## KZnP, (11-20) film, about 8 Å thick, with Rb for the outermost K
N12-SX results
electron affinity χ: 1.60 eV

## hexagonal SrPtZn(11-20) surface (No. 187), 10.8 Å film
DFT-r2SCAN results
avg. NN distance r_NN: 2.700 Å
separation of the film's two opposite outermost atomic planes: 8.729 Å
smallest interatomic separation: 2.435 Å

## hexagonal Au2Sb(0001) surface (No. 194), 12.8 Å film
DFT-PBEsol results
calculated band gap E_g: 0.00 eV

## rhombohedral Ga2PAs(0001) surface (No. 166), 13.0 Å film
r2SCAN+rVV10 results
work function: 4.27 eV

## AlNbC2 (R-3m), (11-20) surface, 9.3 Å film
WC results
calculated band gap E_g: 0.00 eV

## tetragonal Y2AuIn8 (No. 123), neutral Y_{i}, 33-atom cell
r2SCAN+D3(BJ)-ATM results
average DOS within approximately ±0.4 eV of the Fermi level: 0.392 states/eV per atom

## cubic CaF2(311) surface (No. 225), 9.8 Å film
SG4 results
electron affinity χ: 1.31 eV

## tetragonal Ti2WRu (No. 123), neutral Ru_{W}, 32-atom cell, from the pure elements
r2SCAN+D3(BJ) results
defect formation enthalpy ΔH_f: -1.69 eV

## tetragonal BaAgAl3 (No. 107)
DFT-HSE06 results
average DOS within approximately ±0.4 eV of the Fermi level: 0.381 states/eV per atom

## tetragonal Ni2HfGe2 (No. 139)
PBEsol+DMFT results
maximum dynamically screened moment of a d shell in the paramagnetic state: 0.063 Bohr magnetons
largest equal-time local magnetic moment of any d shell: 0.968 Bohr magnetons

## monoclinic TaNbMoP3(010) surface (No. 8), 8.2 Å film
r2SCAN+SOC results
work function: 4.24 eV

## monoclinic Ag2Cr2SiS6(010) surface (No. 12), 5.1 Å film
PET-OMat-S (machine-learned potential) results
remark: not the ground state
surface energy σ: 0.61 J/m²

## triclinic Ca3Au8Sn3 (No. 2), neutral V_{Ca} (next to 12 Au and 4 Sn), 28-atom cell
DFT-PBEsol results
average DOS within approximately ±0.4 eV of the Fermi level: 0.384 states/eV per atom

## Ti2MnFe (Fm-3m)
DFT-r2SCAN results
remark: doubtful
unit cell dimension a: 5.920 Å
mass density: 6.612 g cm⁻³
avg. NN distance r_NN: 2.563 Å
smallest interatomic separation: 2.563 Å

## ZnSb2 (P43212), (001) surface, 10.5 Å film
DFT-HSE06 results
calculated band gap E_g: 1.35 eV

## ScPd (Pm-3m), Ag substituting for Pd, 12.5% Ag
DFT-PBEsol results
remark: doubtful
average DOS within approximately ±0.4 eV of the Fermi level: 0.723 states/eV per atom

## trigonal Ba6GaSb2 (No. 157), neutral H_{i}, 27-atom cell, from the pure elements
DFT-r2SCAN results
defect formation enthalpy ΔH_f: -1.00 eV

## tetragonal Ag2AlBO4 (No. 82)
r2SCAN+rVV10 results
calculated largest gap near E_F: 1.298 eV
calculated HOMO-LUMO gap: 1.298 eV

## tetragonal TaIr3Al2 (No. 123), neutral V_{Ir} (13-fold site), 24-atom cell
HISS results
average DOS within approximately ±0.4 eV of the Fermi level: 0.253 states/eV per atom

## tetragonal Ba4SrZn5(110) surface (No. 123), 5.6 Å film
DFT-HSE06 results
calculated band gap E_g: 0.00 eV

## Pb4SnSeTe4 (I4mm)
DFT-r2SCAN results
E_f: -0.48 eV per atom

## Zr3CoBi (P21/m), (001) surface, 13.9 Å film
DFT-r2SCAN results
avg. NN distance r_NN: 2.592 Å
separation of the film's two opposite outermost atomic planes: 12.54 Å
smallest interatomic separation: 2.276 Å

## monoclinic Hf2Ta2TeS3Se4 (No. 8)
r2SCAN+D3(BJ) results
average DOS within approximately ±0.4 eV of the Fermi level: 0.370 states/eV per atom
enthalpy of mixing ΔH_mix from the P2/m end members HfTaS2Se2 and HfTaTe2Se2: 5.727 meV per atom

## orthorhombic Nb8Pd (No. 69)
PET-OMAD-S (machine-learned potential) results
G_Hill: 43.34 GPa
E_Hill: 119.4 GPa
isotropic Poisson ratio (VRH): 0.377
speed of sound (longitudinal, polycrystalline): 4.914 km s⁻¹
aggregate shear-wave velocity V_S: 2.182 km s⁻¹
θ_D from the mean sound velocity: 283.9 K